When Pb6S2Te3Se in C2 is calculated with PET-MAD-S 1.6 (machine-learned potential) (remark: doubtful: the cell and its end members may not have kept one structure), the alloy formation enthalpy from the C2/m parent compounds Pb₃SSe₂ and Pb₃STe₂ is 6.500 meV per atom.